{"compound": "Mn substituting for Ru at the Σ3 (111)[1-10] symmetric tilt grain boundary in CsCl-type RuAl", "system": "substituting for Ru 1.2 Å from the boundary plane, one solute atom per 0.62 nm²", "method": "r²SCAN", "remark": "not checked against measurements", "impurity segregation energy with respect to a substitutional lattice site in bulk RuAl (negative if bound) [eV]": -0.05}